Computed values

Within r²SCAN, a (1 0 0)-oriented surface of CsAlCl4 (cesium tetrachloroaluminate) (space group Pnma, #62) (thickness t = 11.6 Å) is found to have an E_vac − E_VBM of 7.39 eV.
A neutral Al vacancy (V(Al)) (site 5 of 5) in In3Al5P6Sb2 (space group Cm, #8) (48-site supercell, all Δμ = 0 relative to the elemental phases) was studied in r²SCAN, where its formation energy equals 4.74 eV.
the NbRu3(0001) surface (space group P63/mmc, #194) (thickness t = 6.5 Å) was studied in rMS-RPBEl, where its mean density of states in a window of roughly ±0.2 eV centred on EF equals 1.140 states/eV per atom.
A neutral Au-on-Si antisite (Au(Si)) in NpAu2Si2 (space group I4/mmm, #139) (supercell size: 25 atoms) was studied in PBEsol, where its mean radial displacement of the defect's first coordination shell (positive outward) equals 0.114 Å and its maximum host-atom displacement equals 0.172 Å.